When a substitutional Mg impurity at the Ga site complexed with a substitutional Mg impurity at the Ga site in cubic GaP (charge -1, spin 1/2, about C2v symmetry, nucleus: Ga with 4 P at 2.35 to 2.37 Å, 5.97 Å from the atom with the most spin, mean of 2 alike) is calculated with hybrid DFT (HSE06) (remark: probably depends on the cell's size), the spin density integrated over the atom's Voronoi cell is 0.010 electrons, the l = 0 projected spin population in the atom's PAW sphere is -0.001 electrons, the p-orbital spin population in the atom's PAW sphere is 0.009 electrons and the integrated d spin density inside the atomic PAW sphere is 0.004 electrons. We ran DFT (r2SCAN) on an O atom (bonded to 1 In and 2 Ga at 1.87 to 2.16 Å) (the higher in coupling of 2 such) in amorphous In-Ga oxide (In:Ga = 1:5) (defect-free, quenched sample 7) (remark: such values missed their lab check; a learned potential made the glass) and found that its C_Q(¹⁷O) is 4.92 MHz and its η_Q is 0.77. We ran PBEsol ΔSCF on r²SCAN geometries on a Hf atom (bonded to 5 O at 2.02 to 2.19 Å, 1 F at 2.24 Å and 1 N at 2.70 Å; bonded to the added F; 2.7 Å into the amorphous HfO2 from the electrode's outer plane) at interstitial F (1.7 Å into the amorphous HfO2 from the electrode's outer plane) in a stack of TiN(001)/amorphous HfO₂/TiN(001) (remark: atoms' shifts narrowly missed their lab check; one small model of the interface; the stack has a lower, rebuilt form; includes a wider rearrangement of the stack; atoms move off their sites; without the defect, a final state screened by an electron from the metal, up to 1 eV under the poorly screened one; a final state screened by an electron from the metal, up to 1 eV under the poorly screened one; the frozen core made Hf's shifts 21% too large in test molecules) and found that its Hf 4f BE shift vs. the same atom without the defect is 1.22 eV, its initial-state Hf 4f binding energy shift relative to the same atom in the defect-free structure is 0.98 eV and its Hf 4f ΔBE, final-state part (with defect minus without, same atom) is 0.24 eV. We ran hybrid DFT (HSE06) on an interstitial F atom complexed with an interstitial O atom in diamond cubic Si (overall spin moment 0 μB when the defect charge is +1, 1 μB when it is 0) (remark: one charge is never the lowest (negative U); from an extrapolated curve; such values missed their lab check) and found that its structural relaxation energy of the q = 0 state from the atomic positions of the q = +1 state is 0.27 eV and its Huang-Rhys parameter for charge state 0, from the relaxed geometry of charge state +1 is 13. We ran HSE06 (relaxed in HSE06) on a substitutional fluorine impurity (F_O) in an amorphous oxide of Ga and Zn in the atomic ratio 1:2 (at an O position whose bonds measured 1.86 and 1.87 Å to Ga and 2.00 Å to Zn before the defect was introduced) (remark: a learned potential made the glass; not checked against measurements; one site in one model) and found that its Fermi level, counted upwards from the conduction band minimum, at which the ion takes two electrons and parts into a neutral O vacancy and a distant ion (charge +1) is 0.16 eV. When the reaction Si-H + HCl → Si-Cl + H2 of one molecule with one Si-H bond in amorphous hydrogenated silicon with 10 at.% hydrogen content (simulated as H₁₂Si₁₀₈) (at one 1.5 Å bond picked for a low product, with the attacked Si bonded to 1 H and 3 Si, and the leaving H to 1 Si, with the molecule beside it, before it reacts) is calculated with r²SCAN+rVV10 (remark: a learned potential made the glass), the leaving-group distance d(Si–H_lg) at the attacked Si is 1.48 Å, the interatomic distance from the attacked Si center to the Cl of the reacting molecule is 3.92 Å, the separation of the migrating hydrogen from the molecule-derived chlorine is 1.30 Å and the H(leaving)–H(transferred) distance is 2.41 Å. We ran DFT (r2SCAN) on an interstitial B atom in AlSc (Pm-3m) (p(B₂H₆) = p(H₂) = 1 bar, assuming no compound formation) (remark: not checked against measurements; beyond the dilute limit, so only a formal value) and found that its log₁₀ solubility of B (B/host atomic ratio) at 400 °C is -1.4 and its log₁₀ solubility of B (B/host atomic ratio) at 800 °C is 1.2. When a Ga atom (bonded to 5 O; to 6 O without the defect; 3.48 Å from the defect) at an O vacancy (charge +2; the missing O was bonded to 3 Ga; nearest metals Ga at 2.0 Å, Ga at 2.1 Å, Ga at 2.7 Å, Ga at 2.7 Å and Zn at 3.2 Å) in non-crystalline Ga-Zn oxide of metal composition Ga:Zn = 5:1 is calculated with DFT (r2SCAN) (remark: such values missed their lab check; a learned potential made the glass; the sign means little, as η is near 1), the ⁷¹Ga quadrupole coupling constant (C_Q) is 17.9 MHz and the η_Q is 0.99. When a substitutional N impurity at the O site in GaInZnO₄ (R3m) (ordered structure, O site coordinated by 3 Ga and 1 Zn, neutral charge state, 1 unpaired electron, defect concentration 1×10²⁰ cm⁻³) is calculated with PBEsol (partly with r²SCAN force constants) + T-matrix and Boltzmann transport (remark: the same calculation in r2SCAN missed its lab check; leaves out scattering by the defect's spin or reorientation; the real, disordered material conducts heat much less well), the average inverse phonon lifetime due to defects at 1.5 THz is 0.40 ns⁻¹ and the average inverse phonon lifetime due to defects at 3 THz is 15 ns⁻¹. We ran DFT (r2SCAN) on an extra F atom in amorphous Ru37Ta37N26 (in one cell, at the highest saddle of the easiest endless path, with nearby atoms Ta 2.07, Ta 2.12, Ru 2.17 Å away) (remark: a learned potential made the glass; no mode is imaginary here, as the unstable one also moves the host) and found that its lowest of the three local vibrational mode (LVM) frequencies of F in the frozen host is 110 cm^-1, its frequency of the second-lowest of the three fluorine vibrational modes with the host held fixed is 300 cm^-1 and its ω_max of the three F vibrational modes in the frozen-host approximation is 487 cm^-1. When the TS of the protolysis Ir(CH₃O)₂F₄(g) + CH₃OH(g) → Ir(CH₃O)₃F₃(g) + HF(g) (quartet state) is calculated with ωB97X-D3(BJ), the H-F distance (forming bond) is 0.94 Å and the Mayer bond order (MBO) of the H–F bond being formed is 0.92. We ran ωB97X-D3(BJ) on the gas-phase SiHCl₃ + Ga(CH₃)₃ ligand-exchange product complex before dissociation into SiHCl₂CH₃ and Ga(CH₃)₂Cl (spin singlet) and found that its d(Si–Cl) for the bond broken by the reaction is 3.46 Å, its Mayer bond order of the Si–Cl bond broken in the reaction is 0.05, its d(Ga–C) for the bond broken by the reaction is 4.07 Å, its Mayer bond order of the Ga–C bond broken in the reaction is 0.00, its separation of the silicon and carbon atoms between which the reaction forms a bond is 1.84 Å and its silicon-carbon bond order from Mayer analysis for the bond that the reaction forms is 1.17. We ran DFT (r2SCAN) on an additional H atom in a-Ta₇₅Si₂₅ (in one simulation cell, at the energetically most favorable site, 1.99, 2.02, 2.07 and 2.11 Å from neighboring Ta atoms) (remark: a learned potential made the glass) and found that its Bader charge on H is -0.63 e, its est. partial vol. of H is 1.7 Å³ and its maximum host-atom displacement d_max (found for tantalum) is 0.07 Å. When a substitutional N impurity at the O site complexed with a substitutional Si impurity at the Zr site in baddeleyite (ZrO₂) (charge 0, spin 1/2, on the O site with 4 Zr at a mean 2.21 Å, about C1 symmetry, nucleus: Zr with 6 O at 2.00 to 2.27 Å and 1 N at 2.86 Å, 2.86 Å from the atom with the most spin) is calculated with r²SCAN on HSE06 geometries (remark: this charge is never the stable one), the ⁹¹Zr nuclear quadrupole coupling constant (NQCC) is -54.7 MHz and the spin density integrated over the atom's Voronoi cell is 0.003 electrons. We ran HSE06 on r²SCAN geometries on an O atom (of a hydroxyl; neighbours In at 2.32 Å (which has 6 O), In at 2.34 Å (5 O), In at 2.35 Å (6 O); H at 0.989 Å; 0.99 Å from the defect) at interstitial H (charge +1; as a hydroxyl; nearest metals In at 2.7 Å, Zn at 2.9 Å, In at 3.0 Å, Zn at 3.0 Å and In at 3.0 Å) in a-In–Ga–Zn–O with cation ratio In:Ga:Zn = 2:2:1 (remark: such values missed their lab check; a learned potential made the glass; includes a lasting rearrangement of the glass) and found that its C_Q(¹⁷O) is -4.46 MHz and its η_Q is 0.45. When NH₃ on (CH₃)₃CN/Mo(321) at a precoverage of 3.0 (CH₃)₃CN/nm² (slab area 1.67 × 10⁻¹⁴ cm² per cell) is calculated with rev-vdW-DF2 (remark: the layer rearranges into a lower form than its reference; the search may have missed a lower arrangement of the layer), the adsorbate net charge from Bader charge analysis is 0.03 e, the adsorption-induced work function change is -0.22 eV and the wavenumber of the stiffest harmonic adsorbate mode is 3422 cm^-1. When an O atom (bonded to 1 Ga and 3 Zn; 3.66 Å from the defect) at interstitial H (charge -1; as H on metal; nearest metals In at 1.8 Å, Zn at 1.9 Å, Zn at 2.5 Å, Zn at 3.0 Å and Zn at 3.0 Å) in a-In–Ga–Zn–O with cation ratio In:Ga:Zn = 1:3:6 is calculated with HSE06 on r²SCAN geometries (remark: such values missed their lab check; a learned potential made the glass; usually not the lowest form at this charge; the sign means little, as η is near 1), the C_Q(¹⁷O) is -2.95 MHz. When a substitutional Li impurity at the Al site complexed with a substitutional Y impurity at the Al site in wurtzite AlN (charge -1, spin 1/2, about Cs symmetry, nucleus: N with 2 Al at 1.84 Å, 1 Y at 2.16 Å and 1 Li at 2.18 Å, with the most spin) is calculated with r²SCAN on HSE06 geometries (remark: in a test radical the isotropic part was over 25% off the all-electron value), the isotropic part of the nitrogen-14 hyperfine tensor is 42.9 MHz and the ¹⁴N anisotropic hyperfine constant b (A∥ = a + 2b) is 30.6 MHz. We ran ωB97M-V/C-PCM//B3LYP-D4 on the aqueous oxidation of the Si-H bond of Si(CH3)3-H (a cluster model of hydrogen-rich SiC or SiCO) by peracetic acid (concerted oxidation with 3 additional explicit waters, etchant concentration 1 mol L⁻¹) (remark: this method missed its lab check; probably too high, as this functional overestimates saddles with a long O-O bond) and found that its activation free energy ΔG‡ with respect to the isolated reactants for Si–H/O–O cleavage and Si–O/H–O formation with 2 H transferred at 25 °C is 135.4 kJ/mol. We ran r²SCAN+rVV10 on the ligand transfer F* + SiH2Cl2 → Cl* + SiH2FCl, which hands Cl to a top Li atom (originally bonded to 5 F) on LiF(100) (1.18 nm² cell) and found that its new Cl–Li bond length in the product is 2.37 Å. We ran PBEsol on rescaled r²SCAN geometries on cleavage through a sheet of Y on Cu sites in the (100) plane of Cu (Fm-3m) (3.92 Y atoms/nm² (1 per 4 primitive surface cells), charge-neutral supercell, cleaved between atomic layers 1.79 Å apart) (remark: the same calculation in r2SCAN missed its lab check) and found that its segregation energy per Y atom from the bulk to the relaxed fracture surface (negative for an embrittler) is -1.89 eV and its relative change in relaxed cleavage energy compared with the pristine crystal is -32.7 %. We ran r²SCAN+rVV10 on the etch step (*Ge)GeF3 + F(g) → *Ge• + GeF4(g) (F• breaking the last Ge-Ge back bond; once the site has reacted with 2 F2) on Ge(111), with one F on each top Ge atom (1.25 nm² cell) (remark: not checked against measurements; an adsorbed atom starts beneath the surface; its electronic state is in doubt) and found that its reaction energy with products still adsorbed, relative to the separated reactants is -3.58 eV and its product desorption energy is 0.50 eV. We ran hybrid DFT (HSE06) on a substitutional Ge impurity at the Y site complexed with an interstitial H atom in cubic Y₂O₃ (lowest formation energy configuration for each q) (remark: the pair may not be bound; its two charges lie on unlike sites or axes; not checked against measurements) and found that its (0/2-) transition level above the valence band is 4.13 eV, its linear pressure coefficient of ε(0/-2) − E_VBM is 11 meV/GPa and its pressure coefficient of E_C − ε(0/-2) is 18 meV/GPa. We ran HSE06 on r²SCAN+rVV10 geometries on lutetium-doped ZrO₂ in the polar Pca2_1 phase, Lu on 6.25% of cation sites with compensating V_O on 1.56% of O sites ((111) film biaxially strained by 0%, one Zr₃₀Lu₂O₆₃ SQS, P reversal in 32 f.u., lowest path found, path unconstrained) (remark: not checked against measurements) and found that its switching barrier E_b is 28.2 meV per formula unit. When an O atom (bonded to 4 Zn; 2.93 Å from the defect) at an O vacancy (charge +2; the missing O was bonded to 4 Zn; nearest metals Zn at 2.1 Å, Zn at 2.6 Å, Zn at 2.7 Å, Zn at 2.8 Å and Zn at 3.4 Å) in non-crystalline Ga-Zn oxide of metal composition Ga:Zn = 1:5 is calculated with HSE06 on r²SCAN geometries (remark: such values missed their lab check; a learned potential made the glass), the C_Q(¹⁷O) is -2.42 MHz. When Pd2Si (P-62m) (Fe2P-type structure, in tension along [0001], other stresses relaxed) is calculated with DFT (r2SCAN) (remark: not checked against measurements; in r2SCAN an instability sets in before the peak), the critical engineering strain ε_c at peak tensile stress is 42.5 %. We ran r²SCAN+rVV10 on rock salt-type Al₀.₆₇Sc₀.₃₃N:Ca,Hf (8.33% Ca, 8.33% Hf, relative to all cations) (zero external stress, random alloy modelled by one Al₂₄Sc₁₆Hf₄Ca₄N₄₈ SQS) and found that its effective coordination number of Hf is 5.9, its mean bond length of hafnium atoms is 2.174 Å, its effective coordination number of N is 5.5 and its mean bond length of nitrogen atoms is 2.136 Å. When the removal of one surface atom as GeF4(g) on HF/GeO₂(110) (rutile, 3.7 molecules nm⁻² adsorbed on the clean surface) (periodic surface cell, 1.07 nm² in area) is calculated with r²SCAN+rVV10 (remark: not checked against measurements; an upper bound; sensitive to the slab's thickness), the E_rem, lowest value among the sites found, any ligands sourced from the surface is 6.23 eV. We ran PBEsol ΔSCF on r²SCAN+rVV10 geometries on a C atom (in C4F6; bonded to 2 F and C) of reacted hexafluorobutadiene (inserted into a surface Ge-Si bond) on Si₀.₅Ge₀.₅(100) with OH and H coadsorbed at the Si and Ge sites, respectively, of every dimer, on alternate sides of the row (θ = 0.82 nm⁻²) (remark: its lab check passed, but had no case like this; one random arrangement of the alloy; other products may be lower; less sure, as electrons probably drifted into a level that the hole pulls down) and found that its C 1s core-level binding energy (CLBE, from the surface's pre-adsorption vacuum level, aligned to one measured peak) is 293.80 eV. We ran DFT (PBEsol) on C solute at the Σ13 (510)/[001] symmetrical tilt grain boundary of bcc W (0.77 nm² per solute atom) (remark: only its sign in r2SCAN was checked against measurements; the fracture surfaces are metastable) and found that its change in ideal work of separation per segregant atom, Rice-Wang thermodynamic model, segregant at its most favourable site on either fracture surface (negative if embrittling) is -0.47 eV. When B-Lu co-doped h-BN-like AlN (16.7% B, 16.7% Lu of cation sites), constrained to be planar (zero external stress, random alloy modelled by one Al₃₂B₈Lu₈N₄₈ SQS) is calculated with DFT (r2SCAN) (remark: the same calculation in HSE06 missed its lab check), the calculated band gap (counting any defect levels) is 2.79 eV. We ran rev-vdW-DF2 on r²SCAN+rVV10 geometries on the reaction Al-O + HCl → Al-Cl + H-O of one molecule with one Al-O bond in amorphous Al3O3N (at one 1.76 Å bond picked as typical, with the attacked Al bonded to 2 O and 2 N, and the leaving O to 3 Al at angles of 93° and 137° to the bond) (remark: the same calculation in r2SCAN+rVV10 missed its lab check on reaction energies; a learned potential made the glass; other bonds change too; the search is unsure in glasses with a metal; the attacked bond doesn't fully break) and found that its energy of the product minus that of the free molecule plus the empty glass is 2.09 eV.